We ran r2SCAN on a free-standing 1.61 nm thick (10-10) film of TaSi2 (P6222) (23 atomic layers, both faces Si-terminated and cut 0.66 Å above the next Si layer, 300 K, current along [1-210], by projection on atomic spheres) and found that its fraction of the ballistic conductance carried by layer 7 from the top (Si) is 1.1 %, its fraction of the ballistic conductance carried by layer 8 from the top (Si) is 1.0 %, its fraction of the ballistic conductance carried by layer 9 from the top (Ta) is 11.9 %, its fraction of the ballistic conductance carried by layer 10 from the top (Si) is 0.7 %, its fraction of the ballistic conductance carried by layer 11 from the top (Si) is 1.2 % and its fraction of the ballistic conductance carried by layer 12 from the top (Ta) is 7.8 %.
We ran r2SCAN on a suspended 1.5 nm diameter [100]-oriented nanowire of Al3 Os2 (I4/mmm) (periodic Al<sub>24</sub>Os<sub>16</sub> cell of 40 atoms, current parallel to the wire at 300 K, weighted by atomic-sphere projections) (remark: magnetic here, unlike the bulk, perhaps spuriously; functionals differ widely on its moments; its moments gain little, and may vanish with more k-points) and found that its relative contribution of under-coordinated atoms to the ballistic conductance is 81.0 %.
We ran PBEsol on a suspended 1.27 nm diameter [110]-oriented nanowire of Co (Fm-3m) (30 atoms/cell, 300 K, I ∥ wire axis, site-projected within atomic spheres) and found that its relative contribution of under-coordinated atoms to the ballistic conductance is 56.0 %.
When a freestanding 0.89 nm (100) film of C1 Ta1 (Fm-3m) (4-layer slab at 300 K, current in the [011] direction, from site projections within atomic spheres) is calculated with r2SCAN, the proportion of the total ballistic conductance G<sub>bal</sub> on the Ta and C atoms of plane 1 from the top is 22.8 % and the proportion of the total ballistic conductance G<sub>bal</sub> on the Ta and C atoms of plane 2 from the top is 27.2 %.